{"compound": "PtNi3Cu3Al", "space_group": "R3m", "method": "HSE06", "volume per atom [A^3/atom]": 12.0}
{"compound": "ZrRh6Al", "space_group": "#123", "method": "SevenNet-0 (machine-learned potential)", "softest optical mode frequency at q = 0 (negative if unstable) [cm^-1]": 71.13}
{"compound": "ordered Ga0.8Al0.2As0.4Sb0.6", "space_group": "#44", "system": "-1% biaxial strain in the (100) plane", "method": "r²SCAN", "volume per atom [A^3/atom]": 26.0}
{"compound": "Ir4Mg3Si", "space_group": "#139", "method": "HSE06", "computed band gap [eV]": 0.00}